DFT results

Calculations on ScMnTiSi2 (C2/m, #12) with r2SCAN yield an E_f of -0.57 eV/atom.
With PBEsol, we obtain for Ba2UCoO6 (Fm-3m, #225) a Debye characteristic temperature from elastic data of 356.2 K.